Computed values

## the reaction ZrBr3* → ZrBr2* + Br* on Si-terminated ZrSi2(021) (axes c < a < b)
RPBE//rev-vdW-DF2 results
forward activation barrier from the adsorbed reactant: 0.67 eV

## bcc Mo(110) / Pnma Rh2Si(010) junction, listed from the bottom up, matched at 6:1 surface cells, strained by up to 2.4%, each crystal's close-packed rows turned from the last one's by 5°
r2SCAN results
remark: an idealized interface
interlayer spacing between the lower Mo and the upper Rh2Si: 2.18 Å
interfacial Mo-Si bond length (shortest), lower Mo and upper Rh2Si: 2.60 Å
interfacial Mo-Rh bond length (shortest), lower Mo and upper Rh2Si: 2.54 Å

## clean (110) surface of molybdenum, band of the antisymmetric C-H stretch of CH3 bonded to C (2 modes per cell) at the reacting site after the step EtSH → SEt* + H* (EtSH dissociates at a bond to H), 1.1 nm² cell
r2SCAN+rVV10 results
remark: not checked against measurements; the product may have lower forms
IR intensity per cell from the dynamic dipole normal to the surface: 2.9 km/mol

## elemental silicon, Sb_Si-Cl_i associate, net spin 1 μB at charge +1 and 0 μB at charge 0, in a metastable form at charge +1
r2SCAN results
remark: it has rearranged away from the named sites; one charge is never the lowest (negative U); the pair isn't bound at some charges; from an extrapolated curve; such barriers missed their lab check, and real ones can be far lower
E_b,p (classical, CC diagram, q = 0 before capture): 0.02 eV

## gas-phase proton-transfer reaction WOCl4 + HI → WOCl3I + HCl
PBE0-D3(BJ)//ωB97X-D3(BJ) results
remark: the same calculation in ωB97M-V missed its lab check on transition metals' reaction enthalpies
ΔH of reaction at 298 K: 5.5 kJ mol⁻¹

## Al0.67Sc0.33N in the NaCl (B1) structure containing 8.33% magnesium and 8.33% titanium on the metal sites, stress-free, one quasi-random Al24Sc16Ti4Mg4N48 cell
HSE06 on r2SCAN+rVV10 geometries results
remark: the same calculation in r2SCAN+rVV10 missed its lab check
ΔE relative to wurtzite: 18.0 meV per formula unit

## slab of Pca2_1 HfO2(001) in contact on both sides with the Ni face of short-circuited NiSi2(001) electrodes, 8 cation planes thick, fluorite-type NiSi2 strained to fit the film, abrupt single-domain model, polarization counted from cubic fluorite, at the interface that the polarization points away from
r2SCAN+rVV10 results
remark: not checked against measurements; the electrode is strained by up to 6.7%
N_contacts/A for O(film)–Ni(electrode): 7.6 per nm²
d_min(O_film–Ni_electrode): 1.85 Å
mean contact distance d(O_film–Ni_electrode): 1.86 Å
N_contacts/A for Hf(film)–Ni(electrode): 7.6 per nm²
d_min(Hf_film–Ni_electrode): 3.24 Å
mean contact distance d(Hf_film–Ni_electrode): 3.24 Å

## wurtzite GaN doped with 16.7% La on the cation sites, (0001) film at -1% biaxial strain, one quasi-random Ga40La8N48 cell, single domain
PBEsol results
remark: the same calculation in r2SCAN+rVV10 missed its lab check
effective piezoelectric coefficient d33,f of a clamped film along the film normal: 2.94 pm/V

## Ge-substituted wurtzite Al0.75Sc0.25N (cation-site fraction 18.8%) with compensating cation vacancies (cation-site fraction 6.25%), stress-free, one quasi-random Al24Sc12Ge9N48 cell, uniform polarization reversal through the layered hexagonal structure
r2SCAN+rVV10 results
volume per cation site at the transition state: 21.67 Å³
ratio of lattice constants c/a at the transition state: 1.276
theoretical VBM–CBM gap (at the transition state): 2.4 eV

## Ca-Si co-doped wurtzite AlN with 8.33% Ca and 8.33% Si on the cation sites, (0001) film at -2% biaxial strain, one quasi-random Al40Ca4Si4N48 cell
LDA results
remark: not checked against measurements
cell length a: 3.061 Å
c: 5.068 Å

## neutral Sc atom interacting with a neutral W atom in vacuum, lowest electronic state found, spin-unrestricted
scalar-relativistic r2SCAN results
net number of unpaired electrons at 1.3 Å: 1
net number of unpaired electrons at 1.4 Å: 1
net number of unpaired electrons at 1.5 Å: 1
net number of unpaired electrons at 1.8 Å: 3

## neutral C atom interacting with a neutral Ge atom in vacuum, lowest electronic state found, head-on collision, by centre-of-mass energy
scalar-relativistic LDA results
remark: not checked against measurements
closest-approach distance at 1000 eV: 0.3647 Å
closest-approach distance at 3000 eV: 0.2227 Å